Simulation summary

r2SCAN+rVV10 gives a single In adatom on Pt(100) a shortest interatomic distance to Pt at the equilibrium adsorption site (lowest in energy) of 2.68 Å, a vertical adatom height in the most favourable adsorption site, referenced to the clean surface's outermost atom of 1.81 Å, a Bader charge at the most stable site of 0.74 e and a magnitude of the adatom's Hirshfeld magnetic moment (spin only) at the lowest-energy site of 0.00 Bohr magnetons.